* Cd1 Hg1 Se8 Zn6 (#156), at the lattice parameters of CdHgZn<sub>6</sub>S<sub>8</sub>: HSE06 calculated band gap 1.58 eV
* chalcopyrite CuGaSe<sub>2</sub> (#122), +1% biaxial (100) strain at constant perpendicular cell length: HISS calculated band gap 1.89 eV [expt.: unstrained CuGaSe2 (chalcopyrite, I-42d): band gap 1.7 eV]